DFT (r2SCAN) run on YCo2Al5 in Immm finished: G = 53.0 GPa, Young's modulus = 137 GPa, Poisson's ratio σ = 0.29, theoretical density = 4.41 g/cm³, bulk modulus = 106 GPa, elastic anisotropy (universal index) = 0.43
DFT (r2SCAN) run on ScRuZn in I4mm finished: ħω_p (intraband, unscreened) = 3.70 eV, minimum unscreened plasma energy over polarizations = 2.67 eV, lowest plasmon excitation energy = 14.50 eV, interband transition threshold = 0.47 eV, solar absorptance αs (opaque) = 51 %, visible light transmittance of a 10 nm film = 27 %